Simulation summary

Compound	System	Theory	Remark	Result
amorphous Si3N4 with 4.3 NH2 and 4.3 NH per nm²	reaction [C8H17O3P]H* + Ru(EtCp)2 → [C8H17O3P]Ru(EtCp)* + EtCpH (Ru(EtCp)2 = bis(ethylcyclopentadienyl)ruthenium) at a full inhibitor layer of octylphosphonic acid (bound by OctPO3H2 + NH2* → PC8H18O3* + NH3; 4.3 per nm²), less one molecule per cell,, 1.16 nm² cell	rev-vdW-DF2//r²SCAN+rVV10	not checked against measurements; its edge-sharing tetrahedra may be unusually reactive; one patch of a glass that a learned potential made; the reference layer relaxed to a lower form; the slab has a lower form	energy of the adsorbed products relative to the separated reactants 1.19 eV
clean ruthenium (0001) surface	reaction [C2H5O]* + Ru(EtCp)(dmpd) → dmpd* + [C2H5O]Ru(EtCp) (Ru(EtCp)(dmpd) = (2,4-dimethylpentadienyl)(ethylcyclopentadienyl)ruthenium) at a full inhibitor layer of ethanol (bound by EtOH → C2H5O* + ½ H2; 5.7 per nm²), surface cell area 1.57 nm²	optB88-vdW//r²SCAN+rVV10	not checked against measurements; a higher saddle may lie on the way; an inhibitor lifts off the surface, over an unknown barrier; from a constrained structure, not a true saddle	apparent barrier (transition state vs. separated reactants) 2.00 eV; reaction barrier from the adsorbed state 2.77 eV
clean copper (111) surface	reaction Ru(EtCp)2 → C14H17Ru* + H* (by C-H scission; Ru(EtCp)2 = bis(ethylcyclopentadienyl)ruthenium) at a full inhibitor layer of butyltrihydroxysilane (bound by Si(nBu)(OH)3 → SiC4H11O3* + ½ H2; 5.4 per nm²), A = 1.48 nm², P = 10 Pa	transition-state theory on r²SCAN+rVV10	not checked against measurements; a surface atom is drawn up, over an unknown barrier; from a constrained structure, not a true saddle; the reference layer relaxed to a lower form; with estimated vibrations	Arrhenius activation energy referenced to the adsorbed state at 250 °C 3.87 eV; log10(A / s⁻¹) for the reaction from the adsorbed state at 250 °C 13.9; decadic logarithm of the rate coefficient in s⁻¹ for reaction out of the adsorbed state at 250 °C -23.4; log10 of the reaction probability per surface collision at 250 °C -37.6
clean molybdenum (110) surface	reaction HfCp2Me2 → Hf(C5H5)2Me* + Me* (HfCp2Me2 = bis(cyclopentadienyl)dimethylhafnium), surface cell area 1.12 nm²	r²SCAN+rVV10	this method missed its lab check on barriers; a higher saddle may lie on the way; a lower path may exist; other bonds change too; the adsorbed molecule has a nearly broken bond	reaction barrier from the adsorbed state 0.00 eV
amorphous HfO2 with 6.7 OH per nm²	tris(cyclopentadienyl)lanthanum adsorbed on a full inhibitor layer of (dimethylamino)trimethylsilane (bound by SiMe3(NMe2) + H* → SiC3H9* + C2H7N; 2.5 per nm²), 1.19 nm² cell	optB88-vdW//r²SCAN+rVV10	not checked against measurements; one patch of a glass that a learned potential made	non-dissociative adsorption energy (negative if bound) -1.37 eV
clean cobalt (0001) surface	reaction [C3H9O3Si]* + MoCl5 → Cl* + [C3H9O3Si]MoCl4* at a full inhibitor layer of trimethoxy(propyl)silane (bound by Si(nPr)(OMe)3 → SiC6H15O3* + ½ H2; 1.4 per nm²), less one molecule per cell,, A = 1.47 nm², P = 10 Pa	transition-state theory on r²SCAN+rVV10	not checked against measurements; a higher saddle may lie on the way; an upper limit; with estimated vibrations	log10 of the reaction probability per surface collision at 400 °C 0.0
clean tungsten (110) surface	HfI4 adsorbed on a full inhibitor layer of butanethiol (bound by BuSH → C4H9S* + ½ H2; 6.1 per nm²), less one molecule per cell,, surface cell area 1.48 nm²	transition-state theory on optB88-vdW//r²SCAN+rVV10	not checked against measurements; the reference layer relaxed to a lower form; with estimated vibrations	log10 of the rate coefficient for molecular desorption in s⁻¹ at 150 °C 10.5; log10 of the rate coefficient for molecular desorption in s⁻¹ at 250 °C 11.9; log10 of the rate coefficient for molecular desorption in s⁻¹ at 350 °C 12.8
wurtzite-type CoO(0001) surface with a bridging OH coverage of 5.7 nm⁻² (model of the native oxide of Co)	reaction O-H* + Ru(EtCp)2 → O-Ru(EtCp)* + EtCpH (Ru(EtCp)2 = bis(ethylcyclopentadienyl)ruthenium) at a full inhibitor layer of 3-hexyne (bound by hexyne + H* → C6H11*; 2.8 per nm²), surface cell area 1.40 nm²	rev-vdW-DF2//r²SCAN+rVV10	not checked against measurements; from a constrained structure, not a true saddle; this method nearly closes the oxide's gap	apparent barrier (transition state vs. separated reactants) 6.35 eV; reaction barrier from the adsorbed state 6.93 eV; ΔE‡ shift of the TS level by the inhibitor (inhibited − uninhibited, best site on each) 5.31 eV
TiN (100), bare	reaction [C6H6N]* + Si2Cl6 → Cl* + [C6H6N]Si(SiCl3)Cl2 at a full inhibitor layer of aniline (bound by aniline → C6H6N* + ½ H2; 4.5 per nm²), surface cell area 1.78 nm²	r²SCAN+rVV10	not checked against measurements; other bonds change too	reaction energy from the separated reactants to the separated products 0.18 eV
non-crystalline SiO2 with 4.1 surface OH groups per square nanometer	MoO2Cl2 adsorbed on a full inhibitor layer of (dimethylamino)dimethyl(3,3,3-trifluoropropyl)silane (bound by SiMe2(C2H4CF3)(NMe2) + H* → SiC5H10F3* + C2H7N; 2.1 per nm²), A = 1.45 nm², P = 10 Pa	transition-state theory on HSE06-D3(BJ)//r²SCAN+rVV10	not checked against measurements; one patch of a glass that a learned potential made; the slab has a lower form; with estimated vibrations	log10 of the equilibrium fractional coverage by the intact molecule at 400 °C, ignoring reactions -9.3
θ-TaN(0001), with a full layer of NH in the places of the next N	reaction Mo(CO)6 → Mo(CO)5* + CO, 0.89 nm² cell	r²SCAN+rVV10	a structure isn't fully relaxed	d_TS(Mo–C) of the bond cleaved in the reaction 3.38 Å; lower bound on the imaginary frequency of the transition state 61 1/cm; zero-point correction to the TS energy referenced to the separated reactants -0.06 eV
non-crystalline Al2O3 with 7.2 surface OH groups per square nanometer	WCl5 adsorbed on a full inhibitor layer of bis(dimethylamino)dimethylsilane (bound by SiMe2(NMe2)2 + H* → SiC4H12N* + C2H7N; 1.8 per nm²), A = 1.11 nm², P = 10 Pa	transition-state theory on optB88-vdW//r²SCAN+rVV10	not checked against measurements; it binds more strongly between the inhibitors; one patch of a glass that a learned potential made; rates may be too high at low temperature; the slab has a lower form; with estimated vibrations	log10 of the equilibrium fractional coverage by the intact molecule at 400 °C, ignoring reactions -6.9